Computed values

When the (331) Ru<sub>2</sub>HfAl surface [Fm-3m, #225] is calculated with DFT (r2SCAN), the surface energy per unit area is 2.54 J/m².
We ran r²SCAN with the RPA's correction on a neutral Pd vacancy in LaPd<sub>3</sub>Be<sub>2</sub> [P6/mmm, #191] and found that its V_Pd formation energy (RPA-corrected) is 2.79 eV.